First-principles data

With r2SCAN meta-GGA, we obtain for HfGeSe4 [I4_1/a, No. 88] (+2.4% uniaxial strain parallel to [100]) a lowest optical phonon at the zone centre (negative if imaginary) of 53.73 cm⁻¹.
With DFT (PBEsol), we obtain for ScInGa2N4 [I-4] a lowest optical phonon at the zone centre (negative if imaginary) of 157.5 cm⁻¹, a mean electronic relative permittivity of 6.696, a long-wavelength refractive index (mean over directions) of 2.588 and a birefringence (extraordinary less ordinary index) of -0.041.